## In2GaAlP4 in R3m, rhombohedral, +1.6% biaxial strain in the (0001) plane
LAK results
calculated bandgap energy: 1.54 eV
experiment: unstrained Al0.25Ga0.25In0.5P (alloy, F-43m): band gap = 2.25 eV (disordered alloy, at direct-indirect crossover composition)